When Cs2TiI4 (Fmmm) is calculated with r2SCAN+U+rVV10, the m_e* along a is 5.1 m0, the electron effective mass m_e* along the b direction is 5.3 m0 and the m_e* along c is 6.5 m0.
We ran r2SCAN+rVV10 on C36H20N10O10Pb2 (P-1) and found that its electron effective mass at 5° from the a axis is 2.4 m0, its m_e* (10° from [001]) is 8.1 m0 and its effective mass of electrons (8° from the normal to the a–c plane) is 12 m0.
When GeO2 (C2221) is calculated with r2SCAN, the m_e* along c is 0.46 m0, the electron effective mass m_e* along the b direction is 0.47 m0 and the m_e* along a is 0.53 m0.
We ran r2SCAN+rVV10 on silver tetraiodomercurate (Ag2HgI4) (P-42m) and found that its conduction-band effective mass parallel to the ab plane is 0.26 m0 and its m_e* along c is 0.33 m0.
When InAsO4·H2O (P-1) is calculated with r2SCAN, the m_e* at 24° from [01−1] is 0.34 m0, the m_e* at 16° from [1−1−1] is 0.39 m0 and the m_e* at 13° from [111] is 0.43 m0.
When Ca2InAlO5 (Cmc2_1) is calculated with r2SCAN, the m_e* along a is 0.35 m0, the electron effective mass m_e* along the b direction is 0.41 m0 and the m_e* along c is 0.42 m0.
When Cs2RaNb2O7 (C2/m) is calculated with r2SCAN, the m_e* along a is 0.55 m0 and the electron effective mass m_e* along the b direction is 0.94 m0.
When TlI3 (R-3m) is calculated with r2SCAN+rVV10, the conduction-band effective mass parallel to the ab plane is 0.97 m0 and the m_e* along c is 0.15 m0.
When potassium carbonate (K2CO3) (P2_1/c) is calculated with r2SCAN, the electron effective mass along a direction 18° from the reciprocal axis c* is 0.56 m0, the electron effective mass m_e* along the b direction is 0.66 m0 and the electron effective mass at 18° from the a axis is 0.68 m0.
We ran r2SCAN+rVV10 on C32H20Co2N2O8 (C2/m) and found that its m_e* (11° from [001]) is 2.5 m0, its conduction-band effective mass 11° off the bc-plane normal is 5.8 m0 and its electron effective mass m_e* along the b direction is 16 m0.
When C2H11N2O4P (P2_1/c) is calculated with r2SCAN+rVV10, the m_e* along c is 0.90 m0, the electron effective mass m_e* along the b direction is 1.2 m0 and the electron effective mass perpendicular to the bc plane is 3.9 m0.
We ran r2SCAN+rVV10 on NaLiHgTe2 (C2/m) and found that its electron effective mass m_e* along the b direction is 0.18 m0, its m_e* (13° from [001]) is 0.20 m0 and its conduction-band effective mass 13° off the bc-plane normal is 0.50 m0.
When KHo(CO3)2 (C2/c) is calculated with r2SCAN, the conduction-band effective mass 4° off the bc-plane normal is 0.98 m0, the electron effective mass m_e* along the b direction is 1.0 m0 and the m_e* (4° from [001]) is 2.6 m0.
When Fr2Fe3F8 (C2/m) is calculated with r2SCAN+U, the electron effective mass m_e* along the b direction is 0.42 m0, the m_e* along c is 0.44 m0 and the electron effective mass perpendicular to the bc plane is 0.53 m0.
When Ba2YAg5Se6 (C2/m) is calculated with r2SCAN+rVV10, the electron effective mass m_e* along the b direction is 0.32 m0, the electron effective mass at 17° from the a axis is 0.73 m0 and the electron effective mass along a direction 17° from the reciprocal axis c* is 2.5 m0.
We ran r2SCAN+rVV10 on CsAgSrBr4 (P2_1/m) and found that its m_e* (7° from [001]) is 0.37 m0, its electron effective mass m_e* along the b direction is 0.38 m0 and its conduction-band effective mass 7° off the bc-plane normal is 0.41 m0.